alpha-quartz SiO2 in P3221, Ge on Si's site next to N on O's site, charge 0, C1 symmetry by HSE06 at r2SCAN's lattice -> bond length r(N–Si) in the defect centre 1.715 Å
β-Si3N4(0001) with 6.0 NH2 and 6.0 NH per nm², surface N atom (bonded to 2 Si, and to Hf of the adsorbate; 1.5 Å below the adsorbate-free surface's top heavy atom) beside the adsorbed product of the step N-H* + HfBr4 → N-HfBr3* + HBr, coverage 0.67 per nm² by r2SCAN+rVV10 (remark: the product may have lower forms) -> interatomic distance between bonded N and Si atoms 1.70 Å, bond length between surface N and adsorbate Hf 2.09 Å